First-principles data

1. SnZnSc (space group Pnma), point defect V(Zn)^0, supercell of 24 atoms: hybrid DFT (HSE06) D(E) averaged from about 0.4 eV below to about 0.4 eV above EF 0.410 states/eV per atom